aluminum (110) (clean starting surface, added chlorine coverage 4.4 nm⁻²), recoil ejection of Al from the surface, single MD trajectory, 10.26 eV outward normal recoil of Al (7 Al-Al, 2 Al-Cl surface bonds, depth 2.12 Å below the top atom), cell area 0.90 nm², 0 K | r2SCAN molecular dynamics | outward normal displacement of Al at t = 6.36 fs 0.54 angstrom | outward normal displacement of Al at t = 13.4 fs 1.07 angstrom | outward normal displacement of Al at t = 21.08 fs 1.50 angstrom | outward normal displacement of Al at t = 34.41 fs 2.01 angstrom | outward normal displacement of Al at t = 50.57 fs 2.51 angstrom | outward normal displacement of Al at t = 68.32 fs 3.02 angstrom